Computed values

The O atom (of those within 4 Å) whose 1s level changes most at an O vacancy holding one H (charge +1) in amorphous Ga-Zn-O with Ga:Zn = 1:1 was studied in LAK on r²SCAN geometries (remark: such values missed their lab check; a learned potential made the glass; some sites include a lasting rearrangement of the glass), where its ¹⁷O C_Q magnitude (mean of 24 sites) equals 4.20 MHz, its 24-site minimum of the magnitude of C_Q = eQV_zz/h for O-17 equals 1.64 MHz, its maximum magnitude of the ¹⁷O quadrupolar coupling constant C_Q over 24 sites equals 5.85 MHz, its site-to-site variation in the absolute ¹⁷O quadrupole coupling constant C_Q (1σ, 24 sites) equals 1.36 MHz, its average absolute ¹⁷O quadrupole coupling constant C_Q for the 9 sites where O is bonded to 2 Ga and 1 Zn equals 5.15 MHz and its average absolute ¹⁷O quadrupole coupling constant C_Q for the 6 sites where O is bonded to 2 Ga and 2 Zn equals 2.15 MHz.
An O atom (of a hydroxyl; neighbours Zn at 1.99 Å (which has 4 O), Zn at 2.01 Å (4 O), Zn at 2.04 Å (4 O); H at 0.971 Å; 0.97 Å from the defect) at interstitial H (charge +1; as a hydroxyl; nearest metals Zn at 2.5 Å, Zn at 2.5 Å, Zn at 2.6 Å, Ga at 3.1 Å and In at 3.6 Å) in amorphous In-Ga-Zn-O (In:Ga:Zn = 1:3:6) was studied in LAK on r²SCAN geometries (remark: such values missed their lab check; a learned potential made the glass; includes a lasting rearrangement of the glass), where its C_Q(¹⁷O) equals -6.69 MHz and its quadrupole asymmetry parameter η equals 0.29.
Within RPBE on rescaled r²SCAN geometries, an additional Ar atom in a-Ti<sub>35</sub>Al<sub>15</sub>N<sub>50</sub> (mean over cells, most stable site half filled in equilibrium with ideal Ar gas) (remark: not checked against measurements; a site's energy may be too low, if the glass itself settled; a cell of the glass isn't fully settled; a most stable site has a host atom moved to another place, and a lower one may have been missed; the glass itself settled at a site, which makes this unsure; a learned potential made the glass) is found to have a gas pressure at 25 °C as log₁₀(p/bar) of 55.9, a gas pressure at 100 °C as log₁₀(p/bar) of 46.0 and a gas pressure at 400 °C as log₁₀(p/bar) of 28.4.
The band of the antisymmetric Hf-O stretch of O bonded to three Hf and Ti (mixed with the Hf-O stretch of O bonded to Hf and Ti; Ti-O stretch of O bonded to three Hf and Ti; one mode per cell) at the reacting site after the step O-H* + TiCl4 → O-TiCl3* + HCl on hydroxylated (-111) face of monoclinic-phase HfO<sub>2</sub> with singly coordinated OH at 2.3 nm⁻² and bridging OH at 2.3 nm⁻² (lateral cell size 1.3 nm²) was studied in DFT (PBEsol) (remark: not checked against measurements; the product may have lower forms; less sure, as it couples to atoms that were held; rough, from few k-points), where its sum of the two in-plane components of the infrared intensity per cell equals 210 km/mol.
Al(hfac)(CH<sub>3</sub>)<sub>2</sub>(ads) → Al(CH<sub>3</sub>)<sub>2</sub>(ads) + hfac(ads) on Cu(111) (hfac: hexafluoroacetylacetonate) was studied in rev-vdW-DF2 (remark: this method missed its lab check; only an estimate, as no saddle converged), where its activation energy (E<sub>a</sub>) relative to the adsorbed reactant state equals 1.55 eV and its saddle-point energy with respect to the gaseous reactant equals 0.96 eV.
A C atom (in C5H9O2; bonded to 3 H and C; one of 2 alike) of reacted acetylacetone (enol) (turned into C5H9O2 (with H from the slab, on Si)) on Si<sub>0.5</sub>Ge<sub>0.5</sub>(100)-(2×1):H with one H per dimer atom (coverage 0.82 × 10¹⁴ cm⁻²) was studied in HSE06 ΔSCF on r²SCAN+rVV10 geometries (remark: not checked against measurements; one random arrangement of the alloy; other products may be lower), where its C 1s binding energy shift referenced to gas-phase 2,4-pentanedione (C bonded to 3 H and C), mean over 2 such atoms equals -1.86 eV.
A Zn atom (bonded to 5 O; 3.24 Å from the defect) at interstitial H (charge -1; as a hydroxyl; nearest metals Ga at 2.4 Å, Zn at 2.5 Å, Ga at 2.8 Å, In at 2.8 Å and Zn at 3.0 Å) in amorphous In-Ga-Zn-O (In:Ga:Zn = 1:4:1) was studied in LAK on r²SCAN geometries (remark: such values missed their lab check; a learned potential made the glass; metals trap two of the electrons, and in HSE06 such forms are almost never as stable as charge +1), where its C_Q (e²qQ/h) of ⁶⁷Zn equals 28.4 MHz.
An In–Al defect pair (In<sub>Zn</sub>–Al<sub>Zn</sub>) in cubic zinc selenide (charge 0, Cs symmetry, local vibrational mode: the 3rd highest of 3) was studied in DFT (r2SCAN), where its fractional contribution of the defect's aluminum atom to the kinetic energy of the mode equals 0.67, its fraction of the mode's kinetic energy on one In atom 2.73 Å from the defect Al atom equals 0.07, its kinetic energy distribution (KED) fraction for one selenium atom 2.57 Å from the defect's aluminum equals 0.03 and its tilt of the defect Al atom's oscillation direction away from ⟨111⟩ equals 7 degrees.
An O atom (bonded to 3 Ga; 3.15 Å from the defect) at interstitial H (charge -1; as a hydroxyl; nearest metals Ga at 2.4 Å, Ga at 2.4 Å, Ga at 2.5 Å, Ga at 3.0 Å and Ga at 3.2 Å) in amorphous form of Ga<sub>2</sub>O<sub>3</sub> was studied in HSE06 on r²SCAN geometries (remark: such values missed their lab check; a learned potential made the glass; metals trap two of the electrons), where its C_Q(¹⁷O) equals 6.20 MHz.
Os diffusion by exchange with a vacancy in ruthenium aluminide (Pm-3m, no. 221) (Al-site species + V_Al pair, chemical-potential range cut off by elemental precipitation or spontaneous vacancies, stability against other compounds not imposed) was studied in PBEsol on r²SCAN geometries (remark: the same calculation in r2SCAN missed its lab check; an upper bound; a lower path may be missing; the vacancy wasn't relaxed in its final electronic state; diffusion in real samples may be far faster), where its activation energy of diffusion with equilibrium vacancies, Ru-rich equals 6.34 eV and its activation energy of diffusion with equilibrium vacancies, Al-rich equals 7.60 eV.
Within HSE06 at r²SCAN's lattice, Cu on Zn's site next to Si on Zn's site in wurtzite ZnO (P63mc) (charge +1, C1 symmetry, local vibrational mode: the 2nd highest of 6) (remark: its lab check passed, but had no case like this) is found to have a harmonic vibrational wavenumber of 835 cm-1.
A Sn–Be defect pair (Sn<sub>In</sub>–Be<sub>In</sub>) in cubic indium phosphide (F-43m, no. 216) (ground-state structure at each charge state q) was studied in hybrid DFT (HSE06), where its formation energy relative to the unstrained crystal at -1.5% hydrostatic volume strain, defect charge 0 equals -168 meV, its formation energy relative to the unstrained crystal at +1.5% hydrostatic volume strain, defect charge 0 equals 158 meV, its E<sub>f</sub>(ε) − E<sub>f</sub>(0) for charge state q = 0, biaxial strain ε = -2% in the (001) plane, most favorable orientation equals -213 meV, its E<sub>f</sub>(ε) − E<sub>f</sub>(0) for charge state q = 0, biaxial strain ε = +2% in the (001) plane, most favorable orientation equals 195 meV, its E<sub>form</sub>(ε = -1%) − E<sub>form</sub>(ε = 0), uniaxial σ ∥ [110], q = 0, lowest-energy orientation equals -52 meV and its E<sub>form</sub>(ε = +1%) − E<sub>form</sub>(ε = 0), uniaxial σ ∥ [110], q = 0, lowest-energy orientation equals 48 meV.